- PtW₃Si₅ in Imm2, #44, with the lattice vectors of W₃GeSi₅: PBE density of states within about 0.2 eV of the Fermi level 0.567 states/eV per atom
- ordered Sn₀.₅Si₂.₅C in Cm, #8, (001)-plane biaxial strain: +3%, cell clamped out of plane: r2SCAN density of states within about 0.2 eV of the Fermi level 0.041 states/eV per atom, mean in-plane stress, positive in tension 7.754 GPa
- SmSbTe in P4/nmm, #129, with the lattice vectors of LaSbTe: WC (remark: doubtful) density of states within about 0.2 eV of the Fermi level 2.784 states/eV per atom
- NiIrSi₄ in R3̄m, #166, at p = 2 GPa: r2SCAN+rVV10 density of states within about 0.2 eV of the Fermi level 0.182 states/eV per atom
- HfCrSr₂O₆ in Fm3̄m, #225: r2SCAN density of states within about 0.2 eV of the Fermi level 0.399 states/eV per atom, spin polarisation near the Fermi level 100 %, largest spin moment on one atom 2.063 μB
- TaNb2VN4 in R3m, at 3 GPa: PBEsol density of states within about 0.2 eV of the Fermi level 0.594 states/eV per atom
- ScN in Fm3̄m, #225, -2% uniaxial strain parallel to [111]: LDA density of states within about 0.2 eV of the Fermi level 0.036 states/eV per atom, energy relative to the unstrained cell 5.875 meV/atom, uniaxial stress, positive in tension -8.341 GPa
- NbGaCGe in R3m, #160: PBE density of states within about 0.2 eV of the Fermi level 0.433 states/eV per atom, mean Fermi velocity 6.043 10⁵ m/s
- IrGe in Pnma, #62, under biaxial strain of -0.5% in the (001) plane: optB88-vdW density of states within about 0.2 eV of the Fermi level 0.569 states/eV per atom, energy relative to the unstrained cell 0.744 meV/atom, mean in-plane stress, positive in tension -1.418 GPa
- fluorite-type CuAl₂, (001)-plane biaxial strain: -3%, cell clamped out of plane: PBEsol density of states within about 0.2 eV of the Fermi level 0.272 states/eV per atom, mean Fermi velocity 11.31 10⁵ m/s, energy relative to the unstrained cell 24.62 meV/atom
- HfSiS in P4/nmm, on the lattice of HfSiSe: PBE (remark: doubtful) density of states within about 0.2 eV of the Fermi level 0.128 states/eV per atom
- ordered Hf₀.₅Ti₀.₅N in P4/mmm, #123, under biaxial strain of +2% in the (001) plane: PBE density of states within about 0.2 eV of the Fermi level 0.433 states/eV per atom, mean Fermi velocity 7.045 10⁵ m/s, mean in-plane stress, positive in tension 10.42 GPa
- InAuS₂ in P3m1, #156: PBE density of states within about 0.2 eV of the Fermi level 0.176 states/eV per atom, mean Fermi velocity 3.665 10⁵ m/s
- Ru2B3 in P63/mmc: PBE density of states within about 0.2 eV of the Fermi level 0.197 states/eV per atom
- Nb2B in P-3m1: PBEsol density of states within about 0.2 eV of the Fermi level 0.664 states/eV per atom, mean Fermi velocity 3.899 10⁵ m/s, Drude plasma energy (mean over directions) 4.708 eV, Drude plasma energy (in the basal plane) 5.151 eV, Drude plasma energy (along c) 3.666 eV, resistivity times mean free path, ρλ (mean over directions) 9.763 10⁻¹⁶ Ω m²
- IrRu₅ in P6̄m2, #187, +2.4% uniaxial strain parallel to [11̄00]: LDA (remark: doubtful: the k-mesh, or the interpolation on it, may be too coarse) density of states within about 0.2 eV of the Fermi level 0.814 states/eV per atom